formula  method  dTS(ad–Mo), shortest, lowest-barrier hop [Å]  adatom height at the transition state of the easiest hop, relative to the clean surface's outermost atom [Å]  Bader charge at the saddle point for the most favorable hop [e]  absolute Hirshfeld spin moment of the adatom at the saddle point of the easiest hop [μB]
a single Ir adatom on Mo(100)  DFT-PBEsol  2.35  1.94  -0.74  0.00